With HSE06, we obtain for ZnHgTe<sub>2</sub> in P3m1, #156 a theoretical lowest direct bandgap of 0.713 eV. With GW (G0W0@r²SCAN), we obtain for AgInOS in P21/c (on the lattice of AgGaOS) a theoretical lowest direct bandgap of 1.476 eV and a median optical excitation energy of 5.866 eV.